[r2SCAN+rVV10+SOC] Hg1 Sn1 Sr1 in No. 186: mean density of states in a window of roughly ±0.2 eV centred on EF = 0.104 states/eV per atom
[r2SCAN+rVV10] Ga1 Mn2 Ti1 in No. 225, biaxial ε∥ = +1.2%, (001) plane (remark: doubtful): mean density of states in a window of roughly ±0.2 eV centred on EF = 0.722 states/eV per atom, ⟨vF⟩ = 4.065 10⁵ m/s, electron spin polarization in an energy window around EF = -25.94 %, maximum local spin moment = 3.233 μB, elastic strain energy = 1.624 meV per atom, ⟨σ∥⟩ (tension positive) = 1.516 GPa
[r²SCAN] Al3 Cu1 La1 in No. 107: mean density of states in a window of roughly ±0.2 eV centred on EF = 0.266 states/eV per atom, direction-averaged Drude plasma frequency = 4.321 eV, intraband plasma frequency ωp (E ∥ ab) = 4.554 eV, unscreened plasma frequency along c = 3.812 eV, bulk resistivity × MFP, directional mean = 20.54 10⁻¹⁶ Ω m², resistivity–mean free path product in the basal plane = 18.85 10⁻¹⁶ Ω m²
[HSE06] Sr2TiNbO6 in I4/m, on the lattice of Sr2AlNbO6: mean density of states in a window of roughly ±0.2 eV centred on EF = 0.157 states/eV per atom
[rev-vdW-DF2] Ag1 Ga1 Si5 in No. 123, with the lattice vectors of AgGaAl5: mean density of states in a window of roughly ±0.2 eV centred on EF = 0.405 states/eV per atom
[LDA] In1 Ta3 in No. 123, ε_[001] = +1.6%, uniaxial: mean density of states in a window of roughly ±0.2 eV centred on EF = 0.559 states/eV per atom, ⟨vF⟩ = 3.652 10⁵ m/s, elastic strain energy = 1.663 meV per atom, axial stress under uniaxial loading (tensile positive) = 2.074 GPa
[mTASK] C1 Hf1 N2 Ti3 in No. 44: mean density of states in a window of roughly ±0.2 eV centred on EF = 0.556 states/eV per atom
[LDA] Al2 Ba2 Ge1 Si1 Zn4 in No. 38: mean density of states in a window of roughly ±0.2 eV centred on EF = 0.364 states/eV per atom
[r²SCAN] Cu1 Hf1 Mg1 Ru1 in No. 216: mean density of states in a window of roughly ±0.2 eV centred on EF = 0.601 states/eV per atom, ⟨vF⟩ = 4.850 10⁵ m/s, direction-averaged Drude plasma frequency = 5.343 eV, bulk resistivity × MFP, directional mean = 9.694 10⁻¹⁶ Ω m²
[rSCAN] C1 Co1 Cu1 Y2 in No. 123, with the lattice vectors of Y2CoPdC: mean density of states in a window of roughly ±0.2 eV centred on EF = 0.371 states/eV per atom, maximum local spin moment = 0.000 μB
[HISS] Al3 Co1 Ru2 in No. 65: mean density of states in a window of roughly ±0.2 eV centred on EF = 0.255 states/eV per atom, VRH shear modulus G = 144.4 GPa, E_Hill = 356.6 GPa, Hill-averaged Poisson ratio = 0.235, polycrystalline P-wave velocity = 7.391 km s⁻¹, transverse elastic wave velocity in the polycrystal = 4.352 km s⁻¹
[MS0] CrCuTe4 in P2/m: mean density of states in a window of roughly ±0.2 eV centred on EF = 0.256 states/eV per atom, electron spin polarization in an energy window around EF = -41.27 %, maximum local spin moment = 2.983 μB
[HSE06] Ag2 B1 in No. 164: mean density of states in a window of roughly ±0.2 eV centred on EF = 0.234 states/eV per atom
[r²SCAN] LiAg3 in Pm-3m, on the lattice of PtAg3 (remark: doubtful): mean density of states in a window of roughly ±0.2 eV centred on EF = 0.323 states/eV per atom, ⟨vF⟩ = 10.11 10⁵ m/s
[LDA] Hf1 W1 Zn4 in No. 216: mean density of states in a window of roughly ±0.2 eV centred on EF = 0.428 states/eV per atom
[PBEsol] Al1 Cu1 Ta2 in No. 139: mean density of states in a window of roughly ±0.2 eV centred on EF = 0.460 states/eV per atom, ⟨vF⟩ = 4.861 10⁵ m/s, VRH shear modulus G = 69.83 GPa, E_Hill = 185.4 GPa, elastic tensor component C11 = 223.3 GPa, elastic tensor component C12 = 186.1 GPa
[TM] Y2TiIn2 in Immm: mean density of states in a window of roughly ±0.2 eV centred on EF = 0.825 states/eV per atom, electron spin polarization in an energy window around EF = 8.12 %, maximum local spin moment = 0.968 μB
[r²SCAN] Ag1 Lu2 Pd1 in No. 123: mean density of states in a window of roughly ±0.2 eV centred on EF = 0.628 states/eV per atom, ⟨vF⟩ = 6.204 10⁵ m/s
[HISS] Al4 Ir1 Pt1 in No. 12: mean density of states in a window of roughly ±0.2 eV centred on EF = 0.152 states/eV per atom
[MS-B86bl] copper germanium telluride in No. 44: mean density of states in a window of roughly ±0.2 eV centred on EF = 0.165 states/eV per atom
[HSE06] LaNiO3 in Imma, +0.75% shear strain between [010] and [001]: mean density of states in a window of roughly ±0.2 eV centred on EF = 0.176 states/eV per atom, elastic strain energy = 0.190 meV per atom, shear stress τ = 0.719 GPa
[PBEsol] Ag1 V3 in No. 65: mean density of states in a window of roughly ±0.2 eV centred on EF = 1.097 states/eV per atom, ⟨vF⟩ = 2.760 10⁵ m/s, VRH shear modulus G = 49.79 GPa, E_Hill = 136.4 GPa, Hill-averaged Poisson ratio = 0.370, polycrystalline P-wave velocity = 5.569 km s⁻¹
[LDA] ZrNbMoIr in F-43m: mean density of states in a window of roughly ±0.2 eV centred on EF = 0.461 states/eV per atom, ⟨vF⟩ = 3.664 10⁵ m/s
[HSE12s] ruthenium dinitride in No. 58, ε_[001] = +1.5%, uniaxial: mean density of states in a window of roughly ±0.2 eV centred on EF = 0.195 states/eV per atom, elastic strain energy = 2.426 meV per atom, axial stress under uniaxial loading (tensile positive) = 5.938 GPa
[PBEsol] Mg2 Ni1 Zn1 in No. 225: mean density of states in a window of roughly ±0.2 eV centred on EF = 0.383 states/eV per atom, ⟨vF⟩ = 8.525 10⁵ m/s, VRH shear modulus G = 34.92 GPa, E_Hill = 91.05 GPa, elastic tensor component C11 = 92.71 GPa, elastic tensor component C12 = 69.66 GPa
[r²SCAN] YScC in P2/m, +2.4% uniaxial strain along [010], other dimensions held: mean density of states in a window of roughly ±0.2 eV centred on EF = 0.782 states/eV per atom, elastic strain energy = 6.073 meV per atom, axial stress under uniaxial loading (tensile positive) = 3.891 GPa
[r²SCAN] As4 B1 In4 Sb1 in No. 160: mean density of states in a window of roughly ±0.2 eV centred on EF = 0.067 states/eV per atom
[r²SCAN] Al1 Pd2 Y1 in No. 194, shear strain of +3.38% between the [11-20] and [1-100] directions: mean density of states in a window of roughly ±0.2 eV centred on EF = 0.545 states/eV per atom, elastic strain energy = 2.205 meV per atom, shear stress τ = 1.153 GPa
[rSCAN] Cu1 Ni1 Ru2 in No. 25: mean density of states in a window of roughly ±0.2 eV centred on EF = 0.894 states/eV per atom, ⟨vF⟩ = 3.577 10⁵ m/s
[HSE03] Cu2 S1 Te2 in No. 12, biaxial ε∥ = +3%, (001) plane: mean density of states in a window of roughly ±0.2 eV centred on EF = 0.337 states/eV per atom, elastic strain energy = 6.114 meV per atom, ⟨σ∥⟩ (tension positive) = 1.271 GPa
[r2SCAN+rVV10] Au1 In2 Pd1 in No. 123: mean density of states in a window of roughly ±0.2 eV centred on EF = 0.257 states/eV per atom, ⟨vF⟩ = 10.93 10⁵ m/s
[MS-PBEl] Al2 Co1 Y1 in No. 63, ε_[100] = +1.5%, uniaxial: mean density of states in a window of roughly ±0.2 eV centred on EF = 0.762 states/eV per atom, elastic strain energy = 1.402 meV per atom, axial stress under uniaxial loading (tensile positive) = 1.629 GPa